First-principles data

clean TiN(100), reaction Ru(EtCp)(NC4H4) → C11H12NRu* + H* (by C-H scission, on the surface's metal atoms; Ru(EtCp)(NC4H4) = (ethylcyclopentadienyl)(pyrrolyl)ruthenium) at a full inhibitor layer of acetic acid (bound by AcOH → C2H3O2* + ½ H2; 5.6 per nm²), less one molecule per cell,, 1.78 nm² supercell, gas pressure 10 Pa | transition-state theory on rev-vdW-DF2//r2SCAN+rVV10 (remark: not checked against measurements; assumes that the H is carried off; from a constrained structure, not a true saddle; its electronic state is in doubt; other bonds change too; with estimated vibrations) | log10(r_net / s⁻¹) per site at 150 °C, competing reactions neglected: -8.2 | log10(r_net / s⁻¹) per site at 250 °C, competing reactions neglected: -6.6 | log10(r_net / s⁻¹) per site at 350 °C, competing reactions neglected: -5.7
a-HfO2 (6.7 OH/nm²), (cyclopentadienyl)tris(dimethylamido)zirconium adsorbed on a full inhibitor layer of aniline (bound by aniline + OH* → C6H6N* + H2O; 4.2 per nm²), 1.19 nm² supercell, gas pressure 10 Pa | transition-state theory on rev-vdW-DF2//r2SCAN+rVV10 (remark: not checked against measurements; one patch of a glass that a learned potential made; with estimated vibrations) | log10 of the equilibrium site occupancy (fraction of sites) by the intact molecule at 250 °C, neglecting reactions: -9.7